Calculated properties

The etch step (*CH2)(*O)2SiF + HF(g) + NH3(g) → (*CH2)(*O)SiF2 + *OH + NH3(g) (HF breaking the Si-O back bond, with NH3 as the proton's relay; CH2 in place of one of the site's O neighbours) on hydroxylated (101) face of α-cristobalite (SiO2) bearing 4.9 Q³ silanols per nm² (1.63 nm² surface cell) was studied in r2SCAN+rVV10 (remark: this method missed its lab check on barriers; a higher saddle may lie on the way; a proton is already shared or passed in the adsorbed state), where its forward barrier from the adsorbed state equals 1.37 eV.